Formula & Symmetry & System & Functional & Remark & Result \\
\hline
amorphous In-Ga-Zn oxide (In:Ga:Zn = 1:3:6) & - & O atom (bonded to 4 Zn; 3.80 Å from the defect) at an O vacancy (charge +2; the missing O was bonded to 1 Ga and 3 Zn; nearest metals Zn at 2.0 Å, Zn at 2.1 Å, Zn at 2.1 Å, Ga at 2.5 Å and Zn at 3.2 Å) & HSE06 on r2SCAN geometries & such values missed their lab check; a learned potential made the glass; the sign means little, as η is near 1 & quadrupole coupling C_Q of ¹⁷O -2.12 MHz \\
interstitial H atom close to the interface of HfO$_{2}$/SiO$_{2}$ with Si$_{0.75}$Ge$_{0.25}$(001) pseudomorphically strained to Si & - & a-SiO$_{2}$, 1.3 Å from interface 1 = upper Si$_{0.75}$Ge$_{0.25}$(001) surface in contact with SiO$_{2}$, 1-fold Si-bonded in the +1 state, 1-fold in the -1 state & HSE06 hybrid DFT & one site in one model; a metastable level; its rebonding leaves an atom further out short of a bond; not converged with the cell's size; this method missed its lab check & vertical level above valence band of Si0.75Ge0.25 (charge 0 to +1) 0.09 eV; relaxation energy after the vertical transition (charge 0 to +1) 0.05 eV; mass-weighted displacement ΔQ between the charge states (+1/0) 2.0 amu^½ Å \\
Ni substituting for Ru at the coincidence interface of RuAl(110) with Ta-terminated WC-type TaN(0001) & - & on the highest-compression Ru site, 1 solute per 1.51 nm², 6:10 surface-cell ratio, 24.7° in-plane rotation, TaN under 1.6% and -0.5% strain & r2SCAN meta-GGA & not checked against measurements; an idealized interface, with no sites tried inside the TaN & segregation energy from a substitutional site in bulk RuAl (negative if bound) 0.23 eV \\
amorphous HfO2 on monolayer WS2 & - & O dangling bond (backed by one Hf) (charge +1; 2.5 Å into the amorphous HfO2 from the interface; nearest its centre are O at 0.0 Å, O at 1.4 Å and Hf at 2.0 Å) in a stack & PBEsol on HSE06+D3(BJ) geometries & atoms' shifts narrowly missed their lab check; one small model of the interface; atoms move off their sites & initial-state Hf 4f binding-energy shift caused by the defect (one atom 3.1 Å from the defect's centre) 0.08 eV; initial-state O 1s binding-energy shift caused by the defect (one atom 3.1 Å from the defect's centre) 0.30 eV; initial-state Hf 4f binding-energy shift caused by the defect (one atom 3.2 Å from the defect's centre, the lower in value of 2 sorts there) 0.08 eV; initial-state Hf 4f binding-energy shift caused by the defect (one atom 3.2 Å from the defect's centre, the higher in value of 2 sorts there) 0.29 eV; initial-state Hf 4f binding-energy shift caused by the defect (one atom 3.3 Å from the defect's centre) 0.41 eV; initial-state O 1s binding-energy shift caused by the defect (one atom 3.4 Å from the defect's centre, the lower in value of 2 sorts there) 0.12 eV \\
Si(100)-(2×1), with one F on each dimer atom & - & C atom (in C6H16NSi; bonded to 3 H and C; one of 4 alike) of reacted SiH3(NiPr2) (split into C6H16FNSi (with F from the slab, with no bond to the surface) and H (on Si)), coverage 0.85 per nm² & HSE06 ΔSCF on r2SCAN+rVV10 geometries & not checked against measurements; other products may be lower & core-level C 1s binding-energy shift (relative to C bonded to 3 H and C in gaseous SiH3(NiPr2)) -0.18 eV \\
CH$_{3}$ adsorbate on CoSi$_{2}$(111) (Si termination) precovered with diisopropyl-diazabutadiene at 0.7 nm⁻² & - & 1.49 nm² cell, iPr-dad: 1,4-diisopropyl-1,4-diazabutadiene & r2SCAN+rVV10//rev-vdW-DF2 & the same calculation in rev-vdW-DF2 missed its lab check on clean surfaces; the clean surface's cell may differ in width & change in adsorption energy from the clean surface (positive if weaker) 0.02 eV \\
amorphous In-Zn oxide (In:Zn = 5:1) & - & O atom (bonded to 3 In; 3.22 Å from the defect) at an O vacancy holding two H (charge +2; as one H on metal and a hydroxyl; the missing O was bonded to 2 In and 1 Zn; nearest metals Zn at 1.8 Å, In at 2.2 Å, In at 2.5 Å, In at 3.4 Å and In at 3.4 Å) & r2SCAN meta-GGA & such values missed their lab check; a learned potential made the glass & quadrupole coupling C_Q of ¹⁷O 5.38 MHz; field-gradient asymmetry η 0.20 \\
a Ge dangling bond (backed by two Ge and one O) with added Cl near the interface of Al2O3 on Ge(001) & - & 0.2 Å into the Ge from interface 2, the lower (001) face of Ge against Al2O3 & HSE06 hybrid DFT & one site in one model; one charge is only metastable; a lower structure may be missing; this method missed its lab check & transition level above valence band of Ge (0/-1) 0.90 eV; transition level above valence band of Ge (0/-2) 0.77 eV \\
zinc-blende CdTe & F-43m & Na on Cd's site next to a vacancy of Te, charge +1, atom: Na with 3 Te at 2.95 Å, part of the defect & PBEsol ΔSCF on r2SCAN geometries & such values missed their lab check, which had only other elements & core-level Na 1s binding-energy shift (relative to Na on Cd's site at charge -1) 1.45 eV \\
1L MoS$_{2}$ covered by amorphous HfO$_{2}$ & - & S atom (bonded to 3 Mo at 2.35 to 2.37 Å; 3.1 Å from the defect's centre; 1.5 Å into the monolayer MoS2 from the other interface) at an S vacancy (charge -2; spin moment 2 μB; 1.5 Å into the monolayer MoS2 from the interface) in a stack & r2SCAN ΔSCF on HSE06+D3(BJ) geometries & atoms' shifts narrowly missed their lab check; one small model of the interface; the mean of any spin-split line & core-level S 2p binding-energy shift (relative to the same atom without the defect) -0.87 eV \\
Zn interstitial at the a-SiO$_{2}$/a-InGaZnO$_{4}$ interface, structural model 2 & - & depth of 0.7 Å in amorphous SiO$_{2}$ from interface 1, 4 O neighbor(s) in charge state +2, 4 O neighbor(s) in charge state 0 & HISS & one site in one model; a metastable level in HSE06; includes a wider rearrangement of the stack; the same calculation in HSE06 missed its lab check & transition level above valence band of amorphous InGaZnO4 (+1/0) 2.66 eV \\
the reaction Ni(tmeda)Cl2* → Ni(tmeda)Cl* + Cl* on Al/Ni-terminated NiAl(110) precovered with 3.0 CH3CH(CH2)CH3 per nm² & - & 1.64 nm² cell, tmeda: tetramethylethylenediamine & harmonic transition-state theory on optB88-vdW//rev-vdW-DF2 & the same calculation in rev-vdW-DF2 missed its lab check on clean surfaces' barriers; the barrier may be far too high, as the path may not begin at the reactant's lowest pose; any barrier to entering the layer is left out; may be too fast, as any rise to the separated fragments isn't counted & log10 of the reaction probability per collision from the gas (300 °C, if the layer doesn't block it) 0.0 \\
tetragonal InAlP$_{2}$ & P$\bar{4}$m2, #115 & Mg at the Al position & r2SCAN with HSE06 band edges & this method missed its lab check & highest stable charge 0.00 e; lowest stable charge -1 e \\
Ge(111):H (1 H per top Ge) & - & etch step (*Ge)GeH2Cl → *GeCl + GeH2(g) (GeH2 leaving), cell area 1.25 nm² & HSE06-D3(BJ)//r2SCAN+rVV10 & r2SCAN+rVV10 missed its lab check on desorption & reaction energy (to the separated products) 2.35 eV \\
GaN & - & Mg-Li pair (Mg$_{\mathrm{Ga}}$–Li$_{\mathrm{Ga}}$), charge -1, spin 1, about Cs symmetry, nucleus: N with 2 Ga at 1.92 Å, 1 Mg at 2.04 Å and 1 Li at 2.19 Å, with the most spin & HSE06 hybrid DFT & - & isotropic ¹⁴N hyperfine coupling a 12.0 MHz; axial ¹⁴N hyperfine coupling b (A∥ = a + 2b) 18.1 MHz; quadrupole coupling eQVzz/h of ¹⁴N 5.12 MHz; field-gradient asymmetry η 0.44; net spin on the atom (in its Voronoi cell) 0.802 electrons; net s spin on the atom (in its PAW sphere) 0.019 electrons \\
ZrO2 & Pca21 & Nb on Zr's site & r2SCAN with HSE06 band edges & a charge may not be stable; the carriers may be the host's own; a further charge may be stable; this method missed its lab check & lowest stable charge -5 e \\
hydroxylated α-Al2O3(0001), with 15.3 bridging OH per nm² & - & band of the O-H stretch of hydrogen-bonded OH bonded to two Al (one mode per cell) at the reacting site before the step Ru(dmbd)(CO)3 → Ru(dmbd)(CO)2* + CO (dmbd = 2,3-dimethylbutadiene), 1.4 nm² cell & r2SCAN+rVV10 & such values missed their lab check in r2SCAN+rVV10; rough for a hydrogen-bonded group & anharmonic wavenumber (Morse estimate) 3375 cm-1 \\
layered hexagonal phase of AlN containing magnesium at 8.33% and zirconium at 8.33% of the cation sites, constrained to stay flat & - & lattice-matched in plane to wurtzite (0001), biaxially strained by -2%, one SQS supercell (Al$_{40}$Mg$_{4}$Zr$_{4}$N$_{48}$) & GGA-PBEsol & the same calculation in HSE06 missed its lab check & calculated band gap (counting any defect levels) 1.65 eV \\
a-InGaO (In:Ga = 2:1) & - & O atom (of those within 4 Å) whose 1s level changes most at an O vacancy holding one H (charge +1) & LAK on r2SCAN geometries & such values missed their lab check; a learned potential made the glass; some sites aren't minima in HSE06; some sites include a lasting rearrangement of the glass & size of the quadrupole coupling C_Q of ¹⁷O (mean over 24 sites) 3.45 MHz; size of the quadrupole coupling C_Q of ¹⁷O (lowest of 24 sites) 1.31 MHz; size of the quadrupole coupling C_Q of ¹⁷O (highest of 24 sites) 5.55 MHz; scatter (1σ) of the size of the quadrupole coupling C_Q of ¹⁷O (over 24 sites) 1.26 MHz; size of the quadrupole coupling C_Q of ¹⁷O (mean over the 5 sites where it's bonded to 2 In and 1 Ga) 4.71 MHz; size of the quadrupole coupling C_Q of ¹⁷O (mean over the 3 sites where it's bonded to 2 In and 2 Ga) 2.65 MHz \\
bare C54-TiSi2(001) & - & F atom (bonded to Ti of the surface) of reacted SiMe3F (split into C3H9Si (on Si and Ti) and F (on Ti)), coverage 0.64 per nm² & RPBE ΔSCF on r2SCAN+rVV10 geometries & not checked against measurements; the thin slab distorts; the surface is metastable, as it has a lower form; other products may be lower & core-level F 1s binding-energy shift (relative to F bonded to Si in gaseous SiMe3F, after adding the adsorbate-free surface's work function) -4.28 eV \\
tetragonal WSi$_{2}$ & I4/mmm, #139 & Fe at the W position & r2SCAN meta-GGA & - & Bader charge of Fe 0.13 e; magnetic moment of Fe 1.88 μB; relaxation volume -3.1 Å³; shortest Fe-Si distance 2.57 Å; shortest Fe-W distance 3.22 Å \\
HfZrO$_{4}$ & Pc, #7 & H-La pair (H$_{\mathrm{i}}$–La$_{\mathrm{Hf}}$), polar orthorhombic phase, Hf and Zr in alternate (001) planes, charge +1, spin 1/2, about C1 symmetry, nucleus: La with 8 O at 2.30 to 2.94 Å and 1 H at 2.92 Å, part of the defect, 2.31 Å from the atom with the most spin & r2SCAN on HSE06 geometries & a lower, rearranged state exists & net spin on the atom (in its Voronoi cell) 0.033 electrons \\
bare molybdenum (110) substrate & - & band of the C-H stretch of CH3 bonded to N (the higher in wavenumber of 2 such; 2 modes per cell) at the reacting site before the step NMe2* → MeN=CH2* + H* (earlier: NMe2 is adsorbed alone), 1.1 nm² surface cell & rev-vdW-DF2 & not checked against measurements & infrared intensity (per cell, field normal to the surface) 60 km/mol \\
a-InZnO (In:Zn = 2:1) & - & O atom (bonded to 1 In and 3 Zn; 3.11 Å from the defect) at an O vacancy holding one H (charge -1; as H on metal; the missing O was bonded to 2 In and 2 Zn; nearest metals Zn at 1.8 Å, In at 1.8 Å, Zn at 2.3 Å, In at 2.3 Å and Zn at 3.3 Å) & r2SCAN meta-GGA & such values missed their lab check; a learned potential made the glass; the structure isn't a minimum in HSE06; it may ionize in a larger cell; metals trap two of the electrons, and in HSE06 such forms are almost never as stable as charge +1 & quadrupole coupling C_Q of ¹⁷O 1.35 MHz; field-gradient asymmetry η 0.54 \\